When a Ni$_{Pt}$ center in A15 PtNb$_3$ (Pm-3n, no. 223) (doped with 25% nickel) is calculated with PBEsol+DMFT, the maximum dynamically screened moment of a d shell in the paramagnetic state is 0.149 Bohr magnetons and the largest equal-time local magnetic moment of any d shell is 1.739 Bohr magnetons.
When a neutral O vacancy (next to 3 Li, 1 Mg and 2 Ru) in Li2MgRuO4 (P2/m) (32-atom cell) is calculated with PBEsol+DMFT, the maximum dynamically screened moment of a d shell in the paramagnetic state is 1.715 Bohr magnetons and the largest equal-time local magnetic moment of any d shell is 2.117 Bohr magnetons.
We ran PBEsol+DMFT on a (100)-oriented tetragonal FeYSi surface (P4/nmm, no. 129) (8.0-Å-thick slab) and found that its maximum dynamically screened moment of a d shell in the paramagnetic state is 0.888 Bohr magnetons, its largest equal-time local magnetic moment of any d shell is 1.867 Bohr magnetons and its m*/m$_{band}$ is 1.669.
We ran PBEsol+DMFT on monoclinic In$_3$Co$_4$Mn (C2/m, no. 12) and found that its maximum dynamically screened moment of a d shell in the paramagnetic state is 3.674 Bohr magnetons and its largest equal-time local magnetic moment of any d shell is 3.808 Bohr magnetons.